First-principles data

monoclinic HfO2 (space group P2_1/c), sulfur-tantalum pair (SO–TaHf), charge -1, spin 1, on the O site with 3 Hf at a mean 2.08 Å, about C1 symmetry, nucleus: Hf with 6 O at 2.03 to 2.26 Å and 1 S at 2.53 Å, 3.49 Å from the atom with the most spin by HSE06 => net spin on the atom (in its Voronoi cell) 0.014 electrons, net s spin on the atom (in its PAW sphere) 0.001 electrons, net d spin on the atom (in its PAW sphere) 0.010 electrons